Calculated properties

## reduced-density amorphous InGaZnO4 (ρ = 5.53 g cm⁻³), O atom (bonded to 1 In, 1 Ga and 1 Zn at 1.84 to 2.17 Å), quenched sample no. 2, free of defects
r2SCAN with semicore states results
remark: such values missed their lab check; a learned potential made the glass
quadrupole coupling C_Q of ¹⁷O: 5.79 MHz